First-principles data

We ran r2SCAN+rVV10 on a-(SiO2)0.726(Y2O3)0.172(Al2O3)0.102 (remark: a learned potential made the glass; this method failed its lab check; its conductivities tend to be low) and found that its Allen-Feldman thermal conductivity at 300 K is 0.810 W/(m K) and its thermal diffusivity at 300 K is 0.399 mm²/s.
When amorphous Ge24Te40Se36 is calculated with r2SCAN+rVV10 (remark: a learned potential made the glass; this method failed its lab check; its conductivities tend to be low), the Allen-Feldman thermal conductivity at 300 K is 0.122 W/(m K) and the thermal diffusivity at 300 K is 0.102 mm²/s.
We ran r2SCAN+rVV10 on amorphous In81Sn11Zn8 oxide (remark: a learned potential made the glass; this method failed its lab check; its conductivities tend to be low) and found that its Allen-Feldman thermal conductivity at 300 K is 0.788 W/(m K) and its thermal diffusivity at 300 K is 0.316 mm²/s.
When a-(Al2O3)0.64(La2O3)0.18(Y2O3)0.18 is calculated with r2SCAN+rVV10 (remark: a learned potential made the glass; this method failed its lab check; its conductivities tend to be low), the Allen-Feldman thermal conductivity at 300 K is 0.924 W/(m K) and the thermal diffusivity at 300 K is 0.403 mm²/s.